Simulation summary

Al₄Si(110) (I4/m), 13.2 Å thin film by PET-MAD-S 1.6 (machine-learned potential) -> surface energy per unit area 1.0 J m-2
AlCu₅Pt₄ (P1̄), point defect Cd(Cu) (next to 2 Al, 6 Cu and 4 Pt), 1 of 15 replaced by optPBE-vdW -> density of electronic states g(E) within roughly 0.4 eV on either side of the Fermi level 0.342 states/eV per atom
Al2SnBr6 (R3) by r2SCAN+D3(BJ) -> formation enthalpy -1.2 eV per atom
Sr2Pd3InSn4 (P-4m2) by r²SCAN -> density of electronic states g(E) within roughly 0.4 eV on either side of the Fermi level 0.413 states/eV per atom
MoPt₄W (Pmmn) by rSCAN (remark: doubtful: it includes the strain energy of another functional's geometry) -> formation enthalpy -0.4 eV per atom
AuLiP₂(010) (C2/m), 8.0 Å thin film by r2SCAN+SOC (remark: doubtful: it includes the strain energy of another functional's geometry) -> surface energy per unit area 0.8 J m-2
Al₃PtTi₂ (Imma) by r²SCAN -> cell parameter a 3.921 Å, cell parameter along the b axis 3.947 Å, unit-cell parameter c 23.93 Å
Br₄Cs₂F₂Ir (C2/m) by r2SCAN+D3(BJ) -> largest local spin magnetic moment μ_spin 0.563 μB
Co₃Fe₃Ga₂ (Pmmm), point defect Co(Ga)×, 32-atom supercell, elemental reference states by N12 (remark: doubtful: it includes the strain energy of another functional's geometry) -> E_form 1.2 eV
BAl2InSb2As2 (P2) by r²SCAN -> mass density 4.847 g cm⁻³, mean nearest-neighbour (NN) spacing 2.368 Å, average distance from Al to its 4 nearest neighbors 2.575 Å, average distance from In to its 4 nearest neighbors 2.686 Å
BaLaPd₂Sb₂ (P3̄m1) by r²SCAN -> formation enthalpy -1.2 eV per atom
Rh₂SiTi (I4/mmm) by PBEsol -> mean atomic volume 13 Å³ per atom